DFT results

Calculations on CH3CCH on Si-terminated Mo5Si3(110) with r2SCAN+rVV10//rev-vdW-DF2 (remark: the same calculation in rev-vdW-DF2 missed its lab check on binding energies) yield a harmonic Gibbs free energy of adsorption at 10 Pa and 200 °C of -1.49 eV, a harmonic Gibbs free energy of adsorption at 10 Pa and 300 °C of -1.21 eV and a harmonic Gibbs free energy of adsorption at 10 Pa and 400 °C of -0.94 eV.
With optB88-vdW//rev-vdW-DF2, we obtain for SiH3OC(CH3)(CHC(CH3)(O))* on mixed Co/Si-terminated CoSi2(110) (remark: the same calculation in rev-vdW-DF2 missed its lab check on binding energies; a lower, chelated state may have been missed; some starts fell apart, so it may be short-lived) a harmonic Gibbs free energy of adsorption at 10 Pa and 200 °C of -0.45 eV, a harmonic Gibbs free energy of adsorption at 10 Pa and 300 °C of -0.14 eV and a harmonic Gibbs free energy of adsorption at 10 Pa and 400 °C of 0.17 eV.
With optB88-vdW//rev-vdW-DF2, we obtain for adsorbed N2 on Ru(0001) (remark: the same calculation in rev-vdW-DF2 missed its lab check on binding energies) a harmonic Gibbs free energy of adsorption at 10 Pa and 200 °C of 0.37 eV, a harmonic Gibbs free energy of adsorption at 10 Pa and 300 °C of 0.59 eV and a harmonic Gibbs free energy of adsorption at 10 Pa and 400 °C of 0.81 eV.
With RPBE//rev-vdW-DF2, we obtain for adsorbed WO2Br on W(110) (remark: the same calculation in rev-vdW-DF2 missed its lab check on binding energies) a harmonic Gibbs free energy of adsorption at 10 Pa and 200 °C of -2.45 eV, a harmonic Gibbs free energy of adsorption at 10 Pa and 300 °C of -2.15 eV and a harmonic Gibbs free energy of adsorption at 10 Pa and 400 °C of -1.85 eV.
Calculations on Al(CH3)3 adsorbed on the Al/Sc-terminated Al3Sc(111) surface with r2SCAN+rVV10//rev-vdW-DF2 (remark: the same calculation in rev-vdW-DF2 missed its lab check on binding energies) yield a harmonic Gibbs free energy of adsorption at 10 Pa and 200 °C of 0.18 eV, a harmonic Gibbs free energy of adsorption at 10 Pa and 300 °C of 0.45 eV and a harmonic Gibbs free energy of adsorption at 10 Pa and 400 °C of 0.72 eV.
With r2SCAN+rVV10//rev-vdW-DF2, we obtain for NiCl2 on Si-terminated NiSi2(111) (remark: the same calculation in rev-vdW-DF2 missed its lab check on binding energies) a harmonic Gibbs free energy of adsorption at 10 Pa and 200 °C of -1.52 eV, a harmonic Gibbs free energy of adsorption at 10 Pa and 300 °C of -1.27 eV and a harmonic Gibbs free energy of adsorption at 10 Pa and 400 °C of -1.02 eV.
With rev-vdW-DF2, we obtain for SiHF3 adsorbed on Mo/Si-terminated tetragonal MoSi2(110) (remark: this method missed its lab check on binding energies) a harmonic Gibbs free energy of adsorption at 10 Pa and 200 °C of 0.07 eV, a harmonic Gibbs free energy of adsorption at 10 Pa and 300 °C of 0.31 eV and a harmonic Gibbs free energy of adsorption at 10 Pa and 400 °C of 0.55 eV.
Calculations on adsorbed N2O on Cu(111) with r2SCAN+rVV10//rev-vdW-DF2 (remark: the same calculation in rev-vdW-DF2 missed its lab check on binding energies) yield a harmonic Gibbs free energy of adsorption at 10 Pa and 200 °C of 0.75 eV, a harmonic Gibbs free energy of adsorption at 10 Pa and 300 °C of 0.94 eV and a harmonic Gibbs free energy of adsorption at 10 Pa and 400 °C of 1.13 eV.
With optB88-vdW//rev-vdW-DF2, we obtain for Co(tmeda)Cl2 adsorbed on Co/Si-terminated CoSi(100) (tmeda: tetramethylethylenediamine) (remark: the same calculation in rev-vdW-DF2 missed its lab check on binding energies) a harmonic Gibbs free energy of adsorption at 10 Pa and 200 °C of -1.95 eV, a harmonic Gibbs free energy of adsorption at 10 Pa and 300 °C of -1.61 eV and a harmonic Gibbs free energy of adsorption at 10 Pa and 400 °C of -1.27 eV.
With RPBE//rev-vdW-DF2, we obtain for CH3I adsorbed on Al/Co-terminated CoAl(110) (remark: the same calculation in rev-vdW-DF2 missed its lab check on binding energies) a harmonic Gibbs free energy of adsorption at 10 Pa and 200 °C of 0.85 eV, a harmonic Gibbs free energy of adsorption at 10 Pa and 300 °C of 1.08 eV and a harmonic Gibbs free energy of adsorption at 10 Pa and 400 °C of 1.30 eV.
Calculations on Ti(N(CH3)2)3Cp adsorbed on Al-terminated Al3Ti(110) with r2SCAN+rVV10//rev-vdW-DF2 (remark: the same calculation in rev-vdW-DF2 missed its lab check on binding energies) yield a harmonic Gibbs free energy of adsorption at 10 Pa and 200 °C of 0.46 eV, a harmonic Gibbs free energy of adsorption at 10 Pa and 300 °C of 0.78 eV and a harmonic Gibbs free energy of adsorption at 10 Pa and 400 °C of 1.11 eV.
Calculations on SiH2Cl2* on ScSi(010) (Sc/Si termination, cell with c < a < b) with r2SCAN+rVV10//rev-vdW-DF2 (remark: the same calculation in rev-vdW-DF2 missed its lab check on binding energies; some starts fell apart, so it may be short-lived) yield a harmonic Gibbs free energy of adsorption at 10 Pa and 200 °C of -1.21 eV, a harmonic Gibbs free energy of adsorption at 10 Pa and 300 °C of -0.97 eV and a harmonic Gibbs free energy of adsorption at 10 Pa and 400 °C of -0.74 eV.
With r2SCAN+rVV10//rev-vdW-DF2, we obtain for NbBr3 adsorbed on Si-terminated NbSi2(10-12) (remark: the same calculation in rev-vdW-DF2 missed its lab check on binding energies; the surface itself rearranges) a harmonic Gibbs free energy of adsorption at 10 Pa and 200 °C of -3.12 eV, a harmonic Gibbs free energy of adsorption at 10 Pa and 300 °C of -2.81 eV and a harmonic Gibbs free energy of adsorption at 10 Pa and 400 °C of -2.51 eV.
With optB88-vdW//rev-vdW-DF2, we obtain for adsorbed NO on Co(0001) (remark: the same calculation in rev-vdW-DF2 missed its lab check on binding energies) a harmonic Gibbs free energy of adsorption at 10 Pa and 200 °C of -1.37 eV, a harmonic Gibbs free energy of adsorption at 10 Pa and 300 °C of -1.13 eV and a harmonic Gibbs free energy of adsorption at 10 Pa and 400 °C of -0.88 eV.
Calculations on Al(C2H5)Br2 on Al-terminated Al3Ta(110) with RPBE//rev-vdW-DF2 (remark: the same calculation in rev-vdW-DF2 missed its lab check on binding energies) yield a harmonic Gibbs free energy of adsorption at 10 Pa and 200 °C of 0.21 eV, a harmonic Gibbs free energy of adsorption at 10 Pa and 300 °C of 0.49 eV and a harmonic Gibbs free energy of adsorption at 10 Pa and 400 °C of 0.76 eV.
Calculations on HCN adsorbed on the Al/Ir-terminated IrAl(110) surface with r2SCAN+rVV10//rev-vdW-DF2 (remark: the same calculation in rev-vdW-DF2 missed its lab check on binding energies) yield a harmonic Gibbs free energy of adsorption at 10 Pa and 200 °C of -0.31 eV, a harmonic Gibbs free energy of adsorption at 10 Pa and 300 °C of -0.06 eV and a harmonic Gibbs free energy of adsorption at 10 Pa and 400 °C of 0.19 eV.
With optB88-vdW//rev-vdW-DF2, we obtain for RhCl(CO)2* on the Si-terminated RhSi(011) surface (MnP structure type, axes b < a < c) (remark: the same calculation in rev-vdW-DF2 missed its lab check on binding energies) a harmonic Gibbs free energy of adsorption at 10 Pa and 200 °C of -2.03 eV, a harmonic Gibbs free energy of adsorption at 10 Pa and 300 °C of -1.74 eV and a harmonic Gibbs free energy of adsorption at 10 Pa and 400 °C of -1.45 eV.
Calculations on adsorbed SiHF3 on the Ru/Si-terminated (110) surface of CsCl-type RuSi with rev-vdW-DF2 (remark: this method missed its lab check on binding energies; a pose with a barely broken bond is lower; some starts fell apart, so it may be short-lived) yield a harmonic Gibbs free energy of adsorption at 10 Pa and 200 °C of 0.90 eV, a harmonic Gibbs free energy of adsorption at 10 Pa and 300 °C of 1.11 eV and a harmonic Gibbs free energy of adsorption at 10 Pa and 400 °C of 1.32 eV.
Calculations on WO2Cl adsorbed on Si-terminated tetragonal WSi2(112) with rev-vdW-DF2 (remark: this method missed its lab check on binding energies) yield a harmonic Gibbs free energy of adsorption at 10 Pa and 200 °C of -3.29 eV, a harmonic Gibbs free energy of adsorption at 10 Pa and 300 °C of -2.98 eV and a harmonic Gibbs free energy of adsorption at 10 Pa and 400 °C of -2.68 eV.
Calculations on CH3CHCH2 adsorbed on Si-terminated PtSi(011) (axes b < a < c) with optB88-vdW//rev-vdW-DF2 (remark: the same calculation in rev-vdW-DF2 missed its lab check on binding energies) yield a harmonic Gibbs free energy of adsorption at 10 Pa and 200 °C of -0.34 eV, a harmonic Gibbs free energy of adsorption at 10 Pa and 300 °C of -0.07 eV and a harmonic Gibbs free energy of adsorption at 10 Pa and 400 °C of 0.20 eV.
With optB88-vdW//rev-vdW-DF2, we obtain for Zn adatom on Rh(111) (remark: the same calculation in rev-vdW-DF2 missed its lab check on binding energies) a harmonic Gibbs free energy of adsorption at 10 Pa and 200 °C of -0.68 eV, a harmonic Gibbs free energy of adsorption at 10 Pa and 300 °C of -0.48 eV and a harmonic Gibbs free energy of adsorption at 10 Pa and 400 °C of -0.28 eV.
Calculations on the N2H4 adsorbate on an ε-TaN(10-11) slab with N termination with optB88-vdW//rev-vdW-DF2 (remark: the same calculation in rev-vdW-DF2 missed its lab check on binding energies) yield a harmonic Gibbs free energy of adsorption at 10 Pa and 200 °C of -0.73 eV, a harmonic Gibbs free energy of adsorption at 10 Pa and 300 °C of -0.47 eV and a harmonic Gibbs free energy of adsorption at 10 Pa and 400 °C of -0.20 eV.
Calculations on RhF5 adsorbed on the Al/Rh-terminated RhAl(110) surface with r2SCAN+rVV10//rev-vdW-DF2 (remark: the same calculation in rev-vdW-DF2 missed its lab check on binding energies) yield a harmonic Gibbs free energy of adsorption at 10 Pa and 200 °C of -6.59 eV, a harmonic Gibbs free energy of adsorption at 10 Pa and 300 °C of -6.34 eV and a harmonic Gibbs free energy of adsorption at 10 Pa and 400 °C of -6.09 eV.
With optB88-vdW//rev-vdW-DF2, we obtain for tmeda adsorbed on Ni/Si-terminated NiSi(111) (tmeda: tetramethylethylenediamine) (remark: the same calculation in rev-vdW-DF2 missed its lab check on binding energies) a harmonic Gibbs free energy of adsorption at 10 Pa and 200 °C of -0.21 eV, a harmonic Gibbs free energy of adsorption at 10 Pa and 300 °C of 0.09 eV and a harmonic Gibbs free energy of adsorption at 10 Pa and 400 °C of 0.39 eV.
Calculations on NH3 on Al-terminated RuAl(100) with r2SCAN+rVV10//rev-vdW-DF2 (remark: the same calculation in rev-vdW-DF2 missed its lab check on binding energies) yield a harmonic Gibbs free energy of adsorption at 10 Pa and 200 °C of 0.12 eV, a harmonic Gibbs free energy of adsorption at 10 Pa and 300 °C of 0.33 eV and a harmonic Gibbs free energy of adsorption at 10 Pa and 400 °C of 0.54 eV.
With optB88-vdW//rev-vdW-DF2, we obtain for adsorbed AlI on Mo(321) (remark: the same calculation in rev-vdW-DF2 missed its lab check on binding energies) a harmonic Gibbs free energy of adsorption at 10 Pa and 200 °C of -2.70 eV, a harmonic Gibbs free energy of adsorption at 10 Pa and 300 °C of -2.45 eV and a harmonic Gibbs free energy of adsorption at 10 Pa and 400 °C of -2.20 eV.
Calculations on HI adsorbed on Si-terminated Mo3Si(110) with r2SCAN+rVV10//rev-vdW-DF2 (remark: the same calculation in rev-vdW-DF2 missed its lab check on binding energies; some starts fell apart, so it may be short-lived) yield a harmonic Gibbs free energy of adsorption at 10 Pa and 200 °C of 0.52 eV, a harmonic Gibbs free energy of adsorption at 10 Pa and 300 °C of 0.74 eV and a harmonic Gibbs free energy of adsorption at 10 Pa and 400 °C of 0.95 eV.
Calculations on the SiH2Br2 adsorbate on (021)-oriented C49 TiSi2 terminated by its Si plane (lattice constants a < c < b) with r2SCAN+rVV10//rev-vdW-DF2 (remark: the same calculation in rev-vdW-DF2 missed its lab check on binding energies; some starts fell apart, so it may be short-lived) yield a harmonic Gibbs free energy of adsorption at 10 Pa and 200 °C of 0.85 eV, a harmonic Gibbs free energy of adsorption at 10 Pa and 300 °C of 1.09 eV and a harmonic Gibbs free energy of adsorption at 10 Pa and 400 °C of 1.33 eV.
With rev-vdW-DF2, we obtain for SiF2I2 adsorbed on Si-terminated IrSi(011) (axes b < a < c) (remark: this method missed its lab check on binding energies) a harmonic Gibbs free energy of adsorption at 10 Pa and 200 °C of 0.68 eV, a harmonic Gibbs free energy of adsorption at 10 Pa and 300 °C of 0.94 eV and a harmonic Gibbs free energy of adsorption at 10 Pa and 400 °C of 1.20 eV.
With optB88-vdW//rev-vdW-DF2, we obtain for AlHI2 adsorbed on the Al-terminated θ-CuAl2(001) surface (remark: the same calculation in rev-vdW-DF2 missed its lab check on binding energies) a harmonic Gibbs free energy of adsorption at 10 Pa and 200 °C of -0.70 eV, a harmonic Gibbs free energy of adsorption at 10 Pa and 300 °C of -0.43 eV and a harmonic Gibbs free energy of adsorption at 10 Pa and 400 °C of -0.16 eV.
With r2SCAN+rVV10//rev-vdW-DF2, we obtain for AlF3 adsorbed on Ir(111) (remark: the same calculation in rev-vdW-DF2 missed its lab check on binding energies) a harmonic Gibbs free energy of adsorption at 10 Pa and 200 °C of -0.46 eV, a harmonic Gibbs free energy of adsorption at 10 Pa and 300 °C of -0.21 eV and a harmonic Gibbs free energy of adsorption at 10 Pa and 400 °C of 0.03 eV.